Computed values

crystal & case & method & remark & magnetic moment of the Ti solute [μB] \\
\hline
Ti_Al substitutional defect at the Σ11 (113)/[1-10] symmetric tilt GB in L1₂ Al3Sc & number of solute atoms per unit GB area = 0.9 nm⁻² & r²SCAN & the functionals differ on the solute's moment & 1.35 \\